DFT results

## uncovered W(110) compared with a SiOCH surrogate, methylated amorphous SiO2 carrying 2.8 Si-bound CH3 and 1.4 OH per nm², initial uptake of bis(ethylcyclopentadienyl)ruthenium after the inhibitor acetylacetone (enol) (100 Pa; a layer with a one-molecule gap in each cell wherever it stays), at 10 Pa precursor
transition-state theory on r²SCAN+rVV10 (no better than guessing on published processes) results
remark: this method missed its lab check on sticking probabilities; first steps on ideal surfaces, not a film's selectivity; one patch of a glass that a learned potential made; the limits are for a further step that takes 1 s or no time; the slab may have a lower form; this approach missed its lab check on selectivity; uptake on SiOCH may be too high; uptake on W(110) may be too high
lower limit of log10 of the uptake rate on W(110) over that on SiOCH (150 °C): 18.8
upper limit of log10 of the uptake rate on W(110) over that on SiOCH (150 °C): 22.8